Simulation summary

formula; system; functional; remark; result
gas-phase reaction Si3H8 → Si2H6 + SiH2; -; PBE0-D3(BJ)//ωB97M-V; "the same calculation in ωB97M-V missed its lab check on main-group barriers; the saddle lies below the separated products"; enthalpy of activation at 298 K for a single step 166.9 kJ/mol
gas-phase proton-transfer reaction WF6 + HCl → WClF5 + HF; -; CCSD(T)//ωB97X-D3(BJ); "the same calculation in ωB97M-V missed its lab check on activation energies; part of the path wasn't followed, so the barrier may be higher; its basis overbinds saddles with such heavy atoms, so the barrier is probably too low"; ΔH‡ (298 K, singlet path, vs. separated reactants) 107.5 kJ/mol
gas-phase reaction Hf(N(CH3)2)3Cp + cyclo[NHSiH2NHSiH2] → Hf(cyclo[NSiH2NHSiH2])(N(CH3)2)3 + CpH; "second reactant: a molecular model of a silazane ring of two Si; surface modeled: silicon nitride"; r2SCAN-D4//ωB97X-D3(BJ); "not checked against measurements; a structure keeps a stray imaginary mode"; ΔH‡ (298 K, singlet path, vs. separated reactants) 80.1 kJ/mol
gas-phase ligand-exchange reaction MoCl4 + Zn(C2H5)2 → Mo(C2H5)Cl3 + Zn(C2H5)Cl; -; PBE0-D3(BJ)//ωB97X-D3(BJ); "not checked against measurements; a lower saddle may exist"; enthalpic barrier at 298 K from infinitely separated reactants along the triplet reaction path -13.5 kJ/mol